Calculated properties

A carbon–vacancy defect pair (CAs–VGa) in zincblende GaAs was studied in DFT-HSE06 (remark: C_As–v_Ga can rearrange into a lower defect), where its (-2/-1) thermodynamic transition level above the valence band edge equals 0.51 eV, its (-2/-1) thermodynamic transition level below the conduction band edge equals 0.84 eV, its (-3/-2) thermodynamic transition level above the valence band edge equals 0.64 eV and its (-3/-2) thermodynamic transition level below the conduction band edge equals 0.71 eV. Oxygen on the fluorine site (OF) in SnB2O3F2 [P31m] was studied in DFT-HSE06, where its (0/+1) thermodynamic transition level above the valence band edge equals 0.31 eV, its (0/+1) thermodynamic transition level below the conduction band edge equals 5.50 eV, its (-1/0) thermodynamic transition level above the valence band edge equals 0.99 eV and its (-1/0) thermodynamic transition level below the conduction band edge equals 4.81 eV. Within DFT-HSE06, zirconium on the strontium site (ZrSr) in Sr4Zr3TiO12 [P-1] (lattice site 2i, frac. coords [0.5, 0.98, 0.74]) (remark: further charges may be stable) is found to have a (+1/+2) thermodynamic transition level above the valence band edge of 3.87 eV and a (+1/+2) thermodynamic transition level below the conduction band edge of 0.36 eV. A cadmium vacancy (VCd) in CdGaON [Pca21] was studied in r2SCAN with HSE06 band edges, where its (-2/-1) thermodynamic transition level above the valence band edge equals 1.62 eV and its (-2/-1) thermodynamic transition level below the conduction band edge equals 0.03 eV. A silicon vacancy (VSi) in Na2MgSi5O12 clinopyroxene (Wyckoff position 2f (0.5, 0.85, 0.25)) was studied in DFT-HSE06, where its (-3/-2) thermodynamic transition level above the valence band edge equals 3.07 eV, its (-3/-2) thermodynamic transition level below the conduction band edge equals 3.93 eV, its (-4/-3) thermodynamic transition level above the valence band edge equals 3.80 eV and its (-4/-3) thermodynamic transition level below the conduction band edge equals 3.20 eV. Within DFT-HSE06, fluorine at the sulfur position (FS) in Ge4SeS3 [P-1] (lattice site 2i, frac. coords [0.3, 0.81, 0.85]) is found to have a (-1/+1) thermodynamic transition level above the valence band edge of 1.01 eV and a (-1/+1) thermodynamic transition level below the conduction band edge of 0.63 eV. Interstitial hydrogen (H_{i}) in Cu6SnWSe8 [F-43m] was studied in DFT-HSE06, where its (-1/+1) thermodynamic transition level above the valence band edge equals 0.90 eV and its (-1/+1) thermodynamic transition level below the conduction band edge equals 0.15 eV. A platinum vacancy (VPt) in PtS2 [R-3m] was studied in r2SCAN+rVV10 with HSE06 band edges, where its (+1/+2) thermodynamic transition level above the valence band edge equals 0.18 eV, its (+1/+2) thermodynamic transition level below the conduction band edge equals 1.58 eV, its (0/+1) thermodynamic transition level above the valence band edge equals 0.52 eV, its (0/+1) thermodynamic transition level below the conduction band edge equals 1.24 eV, its (-1/0) thermodynamic transition level above the valence band edge equals 1.24 eV and its (-1/0) thermodynamic transition level below the conduction band edge equals 0.52 eV. Interstitial sulfur (S_{i}) in CuAlS2 [P-4m2] was studied in r2SCAN with HSE06 band edges (remark: further charges may be stable), where its (-2/0) thermodynamic transition level above the valence band edge equals 2.05 eV and its (-2/0) thermodynamic transition level below the conduction band edge equals 0.70 eV. Within DD-RSH-CAM, interstitial hydrogen (H_{i}) in Sr4BiI5 [C2/m] is found to have a (-1/+1) thermodynamic transition level above the valence band edge of 1.08 eV and a (-1/+1) thermodynamic transition level below the conduction band edge of 1.62 eV. Fluorine at the tellurium position (FTe) in CdInSbTe [R3m] was studied in DFT-HSE06, where its (0/+1) thermodynamic transition level above the valence band edge equals 0.81 eV and its (0/+1) thermodynamic transition level below the conduction band edge equals 0.00 eV. Within DFT-HSE06, N on Te's site in CuGaTeS [Cc] is found to have a (-1/0) thermodynamic transition level above the valence band edge of 0.04 eV and a (-1/0) thermodynamic transition level below the conduction band edge of 1.59 eV.